First-principles data

[r²SCAN+D4] orthorhombic MgCu₂SiS₄ (Pmn2₁), Sb on the Mg site (Sb(Mg)), on 1 of 4 sublattice sites: total magnetization of the cell = 1 Bohr magnetons, largest local magnetic moment (spin contribution) = 0.325 Bohr magnetons
[DFT-r2SCAN] tetragonal MgNi₃ (P-4m2), neutral Ni vacancy (V(Ni)) (16-fold site), Mg-rich environment, 24 atoms per supercell: energy of formation = 0.92 eV
[DFT (LDA)] tetragonal BaMg₆Al₂ (P4/mmm): elastic stiffness constant C33 = 53.52 GPa, elastic stiffness constant C44 = 37.46 GPa, VRH Poisson's ratio = 0.239
[DD-RSH-CAM] orthorhombic YTaN₂O (Pmc2₁), neutral Y vacancy (V(Y)), simulation box of 40 atoms: calculated HOMO-LUMO gap = 2.213 eV, total magnetization of the cell = 1 Bohr magnetons, largest local magnetic moment (spin contribution) = 0.669 Bohr magnetons
[DFT-r2SCAN] AgIn3P2Te2 (P-4m2), Ge substituting for In (next to 2 P and 2 Te), 1 in 12: energy of substitution = 1.53 eV
[BEEF-vdW] monoclinic HfV₂SnS₈ (Pm) (remark: doubtful: it relaxed to a cell whose proportions differ from the given one's by over 8%): net spin moment = 0.17 μB/atom
[DFT-PBEsol] orthorhombic Cd₂SSe (Pmm2), Hg on the Cd site (Hg(Cd)) (site 5 of 6), on 1 of 16 sublattice sites: energy of substitution = 0.82 eV
[HISS] monoclinic BiSb₃Te₆(010) slab (P2₁/m), 8.5 Å slab (remark: doubtful: it includes the strain energy of another functional's geometry): surface energy per unit area = 0.16 J/m2